DFT results

r2SCAN meta-GGA predicts that substitutional F at the O site in amorphous Al2O3 between two Ru(0001) electrodes (interface 1, a-Al2O3 side, 4.3 Å from the electrode's surface plane, site bonded to 3 Al, 10.5×10¹³ /cm²) (remark: one site in one model; another form of the defect shifts it differently; only its sign was checked against measurements) has an electron Schottky barrier shift (positive if the effective work function rises) of -1.08 eV.
HSE06 hybrid DFT predicts that Si on Hf's site in a stack of monoclinic HfO2(001) between TaC(001) electrodes (3.2 Å from the electrode's outer plane at interface 1, in the monoclinic HfO2, at a site bonded to 1 C + 5 O, 7.5×10¹³ per cm²) (remark: one site in one model; the defect moves or rebonds away from this site; includes another atom's leaving its site; includes a wider rearrangement of the stack; another form of the defect shifts it differently; only its sign was checked against measurements) has an electron Schottky barrier shift (positive if the effective work function rises) of 0.74 eV.
r2SCAN meta-GGA predicts that interstitial chlorine in an amorphous HfO2–amorphous SiO2 dielectric stack between TiN(001) electrodes, O-rich by 1.7 atoms per nm² (2.3 Å from the electrode's outer plane at interface 1 (with the amorphous HfO2), 8.6×10¹³ per cm²) (remark: one site in one model; the defect moves or rebonds away from this site; includes a wider rearrangement of the stack; only its sign was checked against measurements) has an electron Schottky barrier shift (positive if the effective work function rises) of 0.48 eV.
r2SCAN meta-GGA gives interstitial F in a stack of monoclinic HfO2(001) sandwiched between TiN(111) electrodes (1.3 Å from the terminating plane of the electrode at interface 1, density per area 6.3×10¹³ cm⁻²) (remark: one site in one model; only its sign was checked against measurements) an electron Schottky barrier shift (positive if the effective work function rises) of -0.07 eV.